Q: What does a hydrogen-like model (on r²SCAN's band mass) give for Mg on In's site in ZnIn2GeN4 (I-42m) (remark: a hydrogen-like estimate)?
A: The energy separation between the deepest defect level and the nearest band edge is 0.07 eV and the dopant acceptor ionisation energy from the valence-band edge is 0.07 eV.

Q: What does r²SCAN+rVV10, against HSE06's band edges give for a H_i center in CaTe4Y2 (P2/m)?
A: The energy separation between the deepest defect level and the nearest band edge is 0.49 eV, the donor transition level below the conduction band minimum is 0.49 eV, the acceptor level above the VBM is 0.73 eV and the formation energy of H_i⁺ at the VBM is 0.90 eV.

Task: estimate the r²SCAN, against HSE06's band edges result for Li on Ga's site in ZnGaAsS (R3m).
Answer: energy separation between the deepest defect level and the nearest band edge 0.60 eV

Q: What does r²SCAN, against HSE06's band edges give for an Ag_i center in gallium mononitride?
A: The energy separation between the deepest defect level and the nearest band edge is 0.43 eV.

Task: estimate the r²SCAN+rVV10, against HSE06's band edges result for interstitial H in Mg2TeSe (R3m).
Answer: energy separation between the deepest defect level and the nearest band edge 1.08 eV, donor transition level below the conduction band minimum 1.55 eV, acceptor level above the VBM 1.08 eV and formation energy of H_i⁺ at the VBM 0.86 eV

Task: estimate the r²SCAN, against HSE06's band edges result for sodium on the scandium site in scandium rhodium oxide Sc3RhO6 (R-3).
Answer: energy separation between the deepest defect level and the nearest band edge 1.47 eV

Task: estimate the a hydrogen-like model (on r²SCAN's band mass) result for interstitial Si in CdO (Fm-3m) (remark: a hydrogen-like estimate).
Answer: energy separation between the deepest defect level and the nearest band edge 0.11 eV

Task: estimate the r²SCAN, against HSE06's band edges result for an Al_i center in Bi10Mo3O24 (C2).
Answer: energy separation between the deepest defect level and the nearest band edge 1.41 eV

Q: What does a hydrogen-like model (on r²SCAN+rVV10's band mass) give for a H_i center in ordered GeTe0.5Se0.5 (Pm) (remark: a hydrogen-like estimate)?
A: The energy separation between the deepest defect level and the nearest band edge is 0.00 eV and the acceptor level above the VBM is 0.00 eV.